Computed values

Calculations on gaseous Zr(CH2Ph)Cl3 (name: (benzyl)trichlorozirconium) with ωB97M-V without VV10//ωB97X-D3(BJ) yield a permanent electric dipole moment of 4.02 D. With r²SCAN on HSE06 geometries, we obtain for the Ga vacancy neighboring substitutional Si on the Ga site in GaN (charge +1, spin 3/2, about C1 symmetry, nucleus: Ga with 4 N at 1.92 to 1.98 Å, 4.75 Å from the atom with the most spin) (remark: a state with opposed spins is lower; the ground state is unsure) a CQ(⁶⁹Ga) of -15.2 MHz and a ∫(ρ↑ − ρ↓) dV over the atom's Voronoi cell of -0.008 electrons.